First-principles data

Task: estimate the transition-state theory on rev-vdW-DF2//r2SCAN+rVV10 (no better than guessing on published processes) result for the initial uptake of MoO2Cl2 after the inhibitor phenol (100 Pa; a layer with a one-molecule gap in each cell wherever it stays) on bare Mo(110) versus amorphous Si3N4 with 4.3 NH2 and 4.3 NH per nm² (precursor at 10 Pa) (remark: this method missed its lab check on sticking probabilities; first steps on ideal surfaces, not a film's selectivity; one patch of a glass that a learned potential made; the slab has a lower form; this approach missed its lab check on selectivity; uptake on Mo(110) may be too high).
Answer: log10 of the uptake rate ratio of Mo(110) to Si3N4 at 250 °C 2.6